Calculated properties

Q: What does r2SCAN give for the (10-11) facet of NiPt2O6 (P-31m) (terminated by O over O and Pt)?
A: The local moment on the nickel atoms nearest the surface is 1.59 μ_B.

Task: estimate the r2SCAN result for the (110) facet of DyPtSb (F-43m) (terminated by DyPtSb over DyPtSb).
Answer: surface energy σ 1.27 J/m^2

Task: estimate the HSE06 result for O substituting for As (O_As) in GaAs.
Answer: metastable charge-state transition level (+/0) referenced to the VBM 1.04 eV and metastable charge-state transition level (+/0) under the CBM 0.31 eV

Q: What does r2SCAN with HSE06 band edges give for F substituting for O (F_O) in erbium pyrogermanate (Er2Ge2O7) (8b site (0.03, 0.08, 0.87)) (remark: 4f levels left out)?
A: The charge-state transition level (+/-) referenced to the VBM is 4.10 eV and the charge-state transition level (+/-) under the CBM is 1.67 eV.

Task: estimate the r2SCAN with HSE06 band edges result for antisite Cu on the Sn sublattice (Cu_Sn) in Cu6SnWS8 (F-43m) (remark: further charges may be stable).
Answer: N_unpaired (q = 0) 1, N_unpaired (q = -1) 2 and N_unpaired (q = -2) 1

Q: What does HSE06 give for the random-alloy phase of Cu2HgSnTe3.6S0.4 (I-42m)?
A: The calculated energy gap is 0.40 eV.

Task: estimate the r2SCAN result for the (110) facet of Fe3O4 (Imma) (terminated by Fe2O4 over Fe).
Answer: workfunction 4.84 eV
Experiment gives Fe3O4 (magnetite) a work function of 4.05 eV (single crystal, 4.2 K, photothreshold, cleaved natural crystal, below Verwey transition, photoemission threshold).

Q: What does r2SCAN with HSE06 band edges give for F substituting for O (F_O) in Si5O(PO4)6 (R-3) (at (0.06, 0.21, 0.96), Wyckoff 18f)?
A: The ZPL energy for hole capture by the -1 charge state is 4.37 eV, the Franck-Condon shift dFC for capture of a hole by a center of charge -1 is 1.78 eV, the mean phonon energy of the q → q + 1 hole-capture transition with q = -1 is 78 meV, the Huang–Rhys factor (lower bound) for hole capture in the -1 charge state is 22.9, the classical hole capture barrier from the configuration coordinate diagram (initial charge -1) is 0.94 eV and the PL band maximum ħω_max for radiative capture of a VBM hole in charge state -1 is 2.59 eV.

Q: What does r2SCAN with HSE06 band edges give for an Ag-site vacancy (V_Ag) in AgAlSeS (Cc) (defect formation energy minimized over growth conditions) (remark: further charges may be stable)?
A: The defect formation energy ΔHD,q (q = 0, EF = EV) is 0.92 eV and the defect formation energy ΔHD,q (q = -1, EF = EV) is 1.36 eV.

Q: What does r2SCAN+rVV10 give for the (110) surface of rock-salt BaSe (Fm-3m) (ending in BaSe over BaSe, from the bulk band edges)?
A: The valence band maximum below the vacuum level is 4.59 eV.
Experiment gives BaSe (cubic, Fm-3m) an ionisation energy of 4.7 eV (298 K, photoelectric threshold).

Task: estimate the r2SCAN result for the (001) facet of Y2Sc4Ge3O2 (I4/mmm) (terminated by Y over Ge).
Answer: surface energy σ 0.86 J/m^2

Q: What does r2SCAN give for the (110) facet of K2CuCl4·2H2O (P42/mnm) (terminated by half a plane of K over Cl)?
A: The local moment on the copper atoms nearest the surface is 0.66 μ_B.